Calculated properties

[GGA-PBEsol] monoclinic La2YIn3S6 [C2/m, monoclinic], +2.25% biaxial strain in the (010) plane, other dimensions held: hole mass (harmonic mean over directions) = 0.351 m_e, energy relative to the unstrained cell = 8.163 meV/atom, mean in-plane stress, positive in tension = 2.162 GPa
[GGA-PBEsol] monoclinic K2NiPbO4 [P2/m, monoclinic] (remark: doubtful: the gap is so narrow that the bands may be inverted): hole mass (harmonic mean over directions) = 1.681 m_e
[r²SCAN] monoclinic Ga4Al2N5P [Cm, monoclinic] (remark: doubtful): hole mass (harmonic mean over directions) = 0.442 m_e
[GGA-PBEsol] monoclinic ZnSbSe2I [C2/m, monoclinic]: hole mass (harmonic mean over directions) = 0.431 m_e
[LDA+U] C5FeS5 [C2/c]: hole mass (harmonic mean over directions) = 1.392 m_e
[r²SCAN+rVV10] Mo2S2SeTe, 2D sheet (remark: doubtful): hole mass (harmonic mean over directions) = 0.650 m_e
[r²SCAN+D3(BJ)] orthorhombic C6H4ClN3 [Fdd2, orthorhombic]: hole mass (harmonic mean over directions) = 3.925 m_e
[r²SCAN] In3AlP3As [Cm], +1.2% biaxial strain in the (010) plane: hole mass (harmonic mean over directions) = 0.204 m_e, energy relative to the unstrained cell = 3.136 meV/atom, mean in-plane stress, positive in tension = 1.663 GPa
[r²SCAN] monoclinic Cd2HgZnS4 [Cm, monoclinic]: hole mass (harmonic mean over directions) = 0.385 m_e, energy relative to the Pm order with 62% unlike pairs = -5.602 meV/atom
[r²SCAN] tetragonal Mg2CdZn2Se5 [I-4m2, tetragonal]: hole mass (harmonic mean over directions) = 0.447 m_e
[LDA] MgZnSe2 [R3m], +2.4% biaxial strain in the (10-10) plane, other dimensions held: hole mass (harmonic mean over directions) = 0.314 m_e
[TASK] monoclinic Mg2Cd8S6TeSe3 [Pm, monoclinic]: hole mass (harmonic mean over directions) = 0.651 m_e